Computed values

According to GGA-PBEsol, TiReS<sub>4</sub> (P-3m1) (at 4 GPa) has a DOS within ~0.4 eV of E<sub>F</sub> of 0.640 states/eV per atom and a largest atomic spin magnetic moment of 0.000 μ_B.
According to PBEsol+U, delafossite ScCuO<sub>2</sub> (R-3m) has an average electron effective mass of 0.76 m_0.